## sinoite (disilicon dinitride oxide), neutral oxygen vacancy
DFT-r2SCAN results
change of the net moment by a vacancy: 0.00 μB

## Ba2SrTeO6 [R-3, No. 148]
r2SCAN+U ΔSCF, scaled to measurement results
estimated energy of Ce³⁺'s lowest 4f-5d absorption: 3.35 eV

## MgCd2Se2S [Cmc2_1, No. 36]
DFT-HSE06 results
calculated band gap: 2.5 eV

## CuAl35As36 [P-3m1, No. 164]
DFT-r2SCAN results
volume: 18 Å³ per atom

## InAl2N3 [Cmc21], Ge on Al's site
a hydrogen-like model (on r2SCAN's band mass) results
remark: a hydrogen-like estimate
defect's donor level by HSE06, below the conduction-band bottom: 0.04 eV
defect's deepest level by HSE06, from the nearer band edge: 0.04 eV

## Y4Fe3Al16 [Pm, No. 6], (001) surface plane
DFT-r2SCAN results
surface energy: 1.4 J/m²

## NbRuB [Pmma, No. 51]
DFT-r2SCAN results
volume: 12 Å³ per atom

## Sr7YAl16Si16O64 [P-3]
DFT-r2SCAN results
formation energy: -3.2 eV per atom

## MgGa2Te4 [P-3m1], (0001) surface
r2SCAN+rVV10 results
semilocal ionisation energy: 4.65 eV
semilocal electron affinity: 4.22 eV

## Ga2SeS5 [P1]
r2SCAN+rVV10 results
volume: 24 Å³ per atom

## Ca2Zr3O8 [C2/m, No. 12]
DFT-HSE06 results
calculated least direct gap: 5.57 eV
density: 4.31 g/cm³
energy above competing phases: 40 meV/atom

## MgAg2In [Fm-3m, No. 225]
DFT-r2SCAN results
shear modulus: 26 GPa
Young's modulus: 70 GPa

## Pd5Se4 [P2_1/c, No. 14], (001) surface plane
DFT-r2SCAN results
work function: 5.3 eV

## CdZnTe2 [P-4m2, No. 115]
r2SCAN+rVV10 results
bulk modulus: 47 GPa

## Gd2S3-type yttrium oxide [Pnma, No. 62], phosphorus interstitial
the study of a defect (r2SCAN, against HSE06's band edges) results
defect's formation energy in mid-gap, under the growth that favours it: 0.86 eV
interstitial's formation energy in mid-gap, from its element: 0.52 eV

## Y16Bi15CuO48 [P1, No. 1]
DFT-r2SCAN results
formation energy: -2.5 eV per atom